First-principles data

formula	case	functional	remark	result
free-standing rutile (P42/mnm) GeO$_2$(101) slab with 6 cation layers	2×1 slab model with a 46 Å² cross section, 2 NH$_3$ added to each of its two faces	r2SCAN+rVV10	not checked against measurements	interlayer spacing between cation layers 1 and 2 (numbered from the surface, averaged over both faces) 2.384 Å; interlayer spacing between cation layers 2 and 3 (numbered from the surface, averaged over both faces) 2.417 Å; interlayer spacing between cation layers 3 and 4 (numbered from the surface, averaged over both faces) 2.404 Å
a free-standing (110) film of 8 cation layers cut from monoclinic (P21/c) Hf0.5Zr0.5O2	Hf and Zr in alternate planes, with 3 HF taken up on each face per 38 Å² cell	r2SCAN+rVV10	not checked against measurements; sensitive to the arrangement of H	vertical distance from cation layer 1 to cation layer 2, counted from the face where the vacuum level is higher 1.578 Å; vertical distance from cation layer 2 to cation layer 3, counted from the face where the vacuum level is higher 2.063 Å; vertical distance from cation layer 3 to cation layer 4, counted from the face where the vacuum level is higher 1.549 Å; vertical distance from cation layer 4 to cation layer 5, counted from the face where the vacuum level is higher 2.086 Å; vertical distance from cation layer 5 to cation layer 6, counted from the face where the vacuum level is higher 1.548 Å; vertical distance from cation layer 6 to cation layer 7, counted from the face where the vacuum level is higher 2.064 Å
substrate-free HfO$_2$ film 8 cation layers thick, cut parallel to the (101) plane of the tetragonal P42/nmc crystal	reference cell for hkl: 3.6 × 3.6 × 5.2 Å, adsorbate loading per face: 4 H$_2$O per 45 Å²	r2SCAN+rVV10	not checked against measurements; it may have no barrier to the lower form; only metastable	interlayer spacing between cation layers 1 and 2 (numbered from the surface, averaged over both faces) 2.965 Å; interlayer spacing between cation layers 2 and 3 (numbered from the surface, averaged over both faces) 2.943 Å; interlayer spacing between cation layers 3 and 4 (numbered from the surface, averaged over both faces) 2.939 Å; interlayer spacing between cation layers 4 and 5 (numbered from the surface, averaged over both faces) 2.937 Å
free-standing (0001) film of 4 cation layers cut from hexagonal (P-3m1) La$_2$O$_3$	indexed with a = 3.9 Å, b = 3.9 Å, c = 6.1 Å, (2×2) slab, each surface with 3 adsorbed HCl per 53 Å²	r2SCAN+rVV10	not checked against measurements; the film left that phase as it relaxed, and what it became depends on the search; the phase may yet survive in DFT; sensitive to the arrangement of H	vertical distance from cation layer 1 to cation layer 2, counted from the face where the vacuum level is higher 3.240 Å; vertical distance from cation layer 2 to cation layer 3, counted from the face where the vacuum level is higher 3.151 Å; vertical distance from cation layer 3 to cation layer 4, counted from the face where the vacuum level is higher 3.227 Å